DFT results

[r2SCAN with HSE06's shift] amorphous Ta73Si27 oxide (remark: a learned potential made the glass): theoretical Tauc band gap = 4.92 eV, index of refraction (n) for 633 nm light = 1.904
[r²SCAN] cobalt-iron-boron glass (60 at.% Co, 20 at.% Fe and 20 at.% B) (remark: a learned potential made the glass): density = 8.087 g/cm³, mean number of nearest neighbours = 12.2, mean bond distance = 2.423 angstrom, ΔEf = 0.0108 eV per atom